DFT results

Within HSE12s+SOC, the (010) surface plane of CsBiN in C2/m, No. 12 (8.1 Å film) (remark: doubtful: it includes the strain energy of another functional's geometry) is found to have a surface formation energy of 0.12 J m⁻².
The (100) surface plane of Cu2SiS3 in Imm2, No. 44 (10.9 Å film) was studied in LDA (remark: doubtful: it includes the strain energy of another functional's geometry), where its surface formation energy equals 0.47 J m⁻².
Within MACE-MPA-0 (machine-learned potential), the (110) surface plane of ZrAu in P4/mmm, No. 123 (10.7 Å film) is found to have a surface formation energy of 1.36 J m⁻².
The (100) surface plane of ordered AlP0.4As0.6 in C2, No. 5 (8.8 Å film) was studied in PET-MAD-S 1.6 (machine-learned potential), where its surface formation energy equals 1.60 J m⁻².